Within r2SCAN meta-GGA, a neutral Ta vacancy (site 3 of 3) in Ta3TiC3Si (Cm) (24 atoms per supercell) (remark: doubtful: this method may have relaxed the cell to another structure than the given one) is found to have a density of states within about 0.4 eV of the Fermi level of 0.296 states/eV per atom.
The (100) surface of BaAg2GeS4 (I222) (10.0 Å film) was studied in rSCAN (remark: doubtful: a label or description may not fit the structure that was computed), where its ionization energy equals 5.47 eV.
Neutral antisite Sc on the In sublattice (site 1 of 2) in ScIn2CrS6 (R3) (40 atoms per supercell) was studied in r2SCAN meta-GGA, where its mean outward shift of the defect site's first shell of neighbours equals -0.033 Å and its largest shift of a host atom equals 0.052 Å.
Ga4Al2P3Sb3 (Cm) was studied in MN15-L, where its calculated widest gap near the Fermi level equals 0.991 eV and its calculated gap between filled and empty levels equals 0.991 eV.
Within PET-OMat-S (machine-learned potential), Gd replacing La (site 1 of 2) in CaLa5S8 (I-4) (1 out of 10) is found to have a substitution energy of 0.25 eV.
Within PET-MAD-S 1.6 (machine-learned potential), Fr2NbBr6 (Fm-3m) is found to have a formation energy of -1.67 eV per atom.
Within SevenNet-l3i5 (machine-learned potential), a neutral Mo vacancy (8-fold site) in Mo5Cr4 (I4/mmm) (27-atom host supercell, Cr-rich regime) is found to have a formation energy of 2.15 eV.
Within HSE06 hybrid DFT, Zn replacing Cu (site 1 of 4) in Mg3ZrCu8 (P3m1) (1 out of 24) is found to have a density of states within about 0.4 eV of the Fermi level of 0.350 states/eV per atom.